Calculated properties

a hydrogen-like model (on r²SCAN's band mass) run on zinc silicate phase IV, copper interstitial (remark: a hydrogen-like estimate) finished: defect donor level below the conduction band edge = 0.08 eV
r²SCAN, against HSE06's band edges run on orthorhombic InAlN2 [Pna21], carbon interstitial finished: defect donor level below the conduction band edge = 0.04 eV, distance of the deepest charge transition level from the closer band edge = 1.28 eV
r²SCAN, against HSE06's band edges run on monoclinic Cu2HgIn2S5 [Cm], rhodium-on-mercury substitution finished: defect donor level below the conduction band edge = 0.47 eV, distance of the deepest charge transition level from the closer band edge = 0.27 eV, defect-related photoluminescence (PL) peak energy = 0.29 eV, classical carrier capture barrier ΔE_b = 0.11 eV
a hydrogen-like model (on r²SCAN+rVV10's band mass) run on monoclinic tritin tetroxide [P21/c], tantalum-on-tin substitution (remark: a hydrogen-like estimate) finished: defect donor level below the conduction band edge = 0.06 eV, distance of the deepest charge transition level from the closer band edge = 0.06 eV
r²SCAN, against HSE06's band edges run on β-Ga2O3 [C2/m], Fe on Ga's site finished: defect donor level below the conduction band edge = 2.82 eV, defect acceptor level above the valence band edge = 3.99 eV, distance of the deepest charge transition level from the closer band edge = 1.36 eV, defect-related photoluminescence (PL) peak energy = 2.75 eV, classical carrier capture barrier ΔE_b = 3.04 eV
r²SCAN, against HSE06's band edges run on Ruddlesden-Popper strontium orthotitanate, vanadium-on-titanium substitution finished: defect donor level below the conduction band edge = 1.21 eV, defect acceptor level above the valence band edge = 3.10 eV, distance of the deepest charge transition level from the closer band edge = 1.21 eV
r²SCAN, against HSE06's band edges run on alpha-PbO2-type magnesium fluoride, beryllium interstitial finished: defect donor level below the conduction band edge = 1.48 eV, distance of the deepest charge transition level from the closer band edge = 1.85 eV
r²SCAN, against HSE06's band edges run on Sc2Se3 [Fddd], interstitial Br finished: defect donor level below the conduction band edge = 0.18 eV, defect acceptor level above the valence band edge = 1.28 eV, distance of the deepest charge transition level from the closer band edge = 0.18 eV
r²SCAN, against HSE06's band edges run on Mg2GeSiN4 [Pmn21], V on Si's site finished: defect donor level below the conduction band edge = 1.74 eV, distance of the deepest charge transition level from the closer band edge = 1.74 eV, defect acceptor level above the valence band edge = 3.65 eV
r²SCAN+rVV10, against HSE06's band edges run on alpha-PtO2 [P-3m1], Fe on Pt's site finished: defect donor level below the conduction band edge = 2.28 eV, defect acceptor level above the valence band edge = 1.23 eV, distance of the deepest charge transition level from the closer band edge = 1.23 eV, defect-related photoluminescence (PL) peak energy = 2.17 eV, classical carrier capture barrier ΔE_b = 10.87 eV
a hydrogen-like model (on r²SCAN's band mass) run on monoclinic Cu2CdSnSe2S2 [C2], lithium interstitial (remark: a hydrogen-like estimate) finished: defect donor level below the conduction band edge = 0.01 eV, distance of the deepest charge transition level from the closer band edge = 0.01 eV
r²SCAN, against HSE06's band edges run on Cu2CdSiS4 [Pmn21], interstitial Cl finished: defect donor level below the conduction band edge = 1.42 eV, defect acceptor level above the valence band edge = 0.91 eV, distance of the deepest charge transition level from the closer band edge = 0.91 eV
a hydrogen-like model (on r²SCAN's band mass) run on HgCdSeS [R3m], interstitial Mg (remark: a hydrogen-like estimate) finished: defect donor level below the conduction band edge = 0.00 eV, distance of the deepest charge transition level from the closer band edge = 0.02 eV
a hydrogen-like model (on r²SCAN+rVV10's band mass) run on tetragonal Ga2BiP [I-42d], magnesium interstitial (remark: a hydrogen-like estimate) finished: defect donor level below the conduction band edge = 0.00 eV, distance of the deepest charge transition level from the closer band edge = 0.01 eV
r²SCAN+rVV10, against HSE06's band edges run on monoclinic Sb3AsTe6 [P21/m], chlorine interstitial finished: defect donor level below the conduction band edge = 0.32 eV, defect acceptor level above the valence band edge = 0.03 eV, distance of the deepest charge transition level from the closer band edge = 0.03 eV
r²SCAN, against HSE06's band edges run on rhombohedral Sr6CaSn(BO3)6 [R-3], zinc interstitial finished: defect donor level below the conduction band edge = 2.51 eV, distance of the deepest charge transition level from the closer band edge = 2.51 eV
r²SCAN+rVV10, against HSE06's band edges run on Sc2Te3 [Fddd], interstitial Cl finished: defect donor level below the conduction band edge = 0.30 eV, defect acceptor level above the valence band edge = 0.30 eV, distance of the deepest charge transition level from the closer band edge = 0.30 eV
r²SCAN, against HSE06's band edges run on orthorhombic barium metasilicate [P212121], beryllium-on-silicon substitution finished: defect donor level below the conduction band edge = 5.12 eV, defect acceptor level above the valence band edge = 2.63 eV, distance of the deepest charge transition level from the closer band edge = 2.82 eV
r²SCAN, against HSE06's band edges run on orthorhombic Ca2ZrO4 [Pbam], chlorine interstitial finished: defect donor level below the conduction band edge = 3.89 eV, defect acceptor level above the valence band edge = 1.57 eV, distance of the deepest charge transition level from the closer band edge = 1.57 eV
a hydrogen-like model (on r²SCAN+rVV10's band mass) run on Ag2HgGeTe2Se2 [C2], interstitial Li (remark: a hydrogen-like estimate) finished: defect donor level below the conduction band edge = 0.01 eV, distance of the deepest charge transition level from the closer band edge = 0.01 eV
r²SCAN, against HSE06's band edges run on Zn3Mo2O9 [P21/m], interstitial Na finished: defect donor level below the conduction band edge = 1.27 eV, distance of the deepest charge transition level from the closer band edge = 1.27 eV
r²SCAN, against HSE06's band edges run on rhombohedral Zn4Se3S [R3m], aluminum interstitial finished: defect donor level below the conduction band edge = 0.52 eV, defect acceptor level above the valence band edge = 2.40 eV, distance of the deepest charge transition level from the closer band edge = 1.01 eV
r²SCAN, against HSE06's band edges run on Sr2GeO4 [Pna21], interstitial Ga finished: defect donor level below the conduction band edge = 1.36 eV, defect acceptor level above the valence band edge = 4.11 eV, distance of the deepest charge transition level from the closer band edge = 2.49 eV
r²SCAN, against HSE06's band edges run on Ca3MgO4 [Cmmm], interstitial Mn finished: defect donor level below the conduction band edge = 0.98 eV, distance of the deepest charge transition level from the closer band edge = 2.21 eV